Calculated properties

When the reaction [C4H9S]* + Hf(NMe2)4 → NMe2* + [C4H9S]Hf(NMe2)3 (Hf(NMe2)4 = tetrakis(dimethylamido)hafnium) at a full inhibitor layer of butanethiol (bound by BuSH → C4H9S* + H*; 0.7 per nm²) on dried a-SiO2 with strained, exposed Si sites and 1.4 free OH/nm² (1.45 nm² supercell) is calculated with optB88-vdW//r2SCAN+rVV10 (remark: not checked against measurements; an unconfirmed saddle; one patch of a glass that a learned potential made; the slab has a lower form), the transition-state energy (relative to the separated reactants) is -0.62 eV and the activation barrier (from the adsorbed state) is 1.56 eV.
We ran optB88-vdW//r2SCAN+rVV10 on the reaction FC6H4NH2 → C6H5FN* + H* (by N-H scission, opening one of the surface's Si-N bonds) on NH2/NH-terminated amorphous Si3N4 (4.3 NH2/nm², 4.3 NH/nm²) (1.16 nm² supercell) (remark: r2SCAN+rVV10 missed its lab check on barriers; a lower path may exist; its edge-sharing tetrahedra may be unusually reactive; one patch of a glass that a learned potential made; the slab has a lower form) and found that its transition-state energy (relative to the separated reactants) is 0.59 eV.
We ran r2SCAN+rVV10 on the reaction [C5H6O2]H* + HfCp(NMe2)3 → [C5H6O2]Hf(C5H5)(NMe2)2* + HNMe2 (HfCp(NMe2)3 = (cyclopentadienyl)tris(dimethylamido)hafnium) at a full inhibitor layer of acetylacetone (enol) (bound by Hacac → C5H7O2* + ½ H2; 2.5 per nm²), less one molecule per cell, on bare Ru(0001) (1.57 nm² cell) (remark: not checked against measurements) and found that its transition-state energy (relative to the separated reactants) is -0.93 eV, its activation barrier (from the adsorbed state) is 0.28 eV, its reaction energy (from the separated reactants to the adsorbed products) is -1.31 eV and its reaction energy (from the separated reactants to the separated products) is -0.96 eV.
We ran optB88-vdW//r2SCAN+rVV10 on the reaction MoCp2H2 → MoH(C5H5)2* + H* (MoCp2H2 = bis(cyclopentadienyl)dihydridomolybdenum) at a full inhibitor layer of bis(dimethylamino)dimethylsilane (bound by SiMe2(NMe2)2 → SiC4H12N* + C2H6N*; 1.3 per nm²), less one molecule per cell, on bare tungsten(110) (1.48 nm² supercell) (remark: not checked against measurements) and found that its transition-state energy (relative to the separated reactants) is -3.46 eV, its activation barrier (from the adsorbed state) is 0.41 eV, its shift of the transition-state energy by the inhibitor (inhibited less uninhibited surface, each at its best site) is 0.81 eV and its reaction energy (from the separated reactants to the adsorbed products) is -3.77 eV.
When the reaction O-[C6H11]* + HfCp(NMe2)3 → O-Hf(C5H5)(NMe2)2* + [C6H11]NMe2 (HfCp(NMe2)3 = (cyclopentadienyl)tris(dimethylamido)hafnium) at a full inhibitor layer of 3-hexyne (bound by hexyne + H* → C6H11*; 2.5 per nm²) on amorphous HfO2 with 6.7×10¹⁴ OH/cm² (1.19 nm² supercell) is calculated with ωB97M-V//r2SCAN+rVV10 (remark: not checked against measurements; a higher saddle may lie on the way; an unconfirmed saddle; one patch of a glass that a learned potential made), the transition-state energy (relative to the separated reactants) is 1.28 eV and the activation barrier (from the adsorbed state) is 2.16 eV.
When the reaction [C2H5O]* + Ru(EtCp)2 → EtCp* + [C2H5O]Ru(EtCp) (Ru(EtCp)2 = bis(ethylcyclopentadienyl)ruthenium) at a full inhibitor layer of ethanol (bound by EtOH + OH* → C2H5O* + H2O; 5.4 per nm²), less one molecule per cell, on amorphous Al2O3 with 7.2×10¹⁴ OH/cm² (1.11 nm² supercell) is calculated with optB88-vdW//r2SCAN+rVV10 (remark: not checked against measurements; a higher saddle may lie on the way; from a constrained structure, not a true saddle; one patch of a glass that a learned potential made; the products lie above the transition state; the slab has a lower form), the transition-state energy (relative to the separated reactants) is 2.99 eV.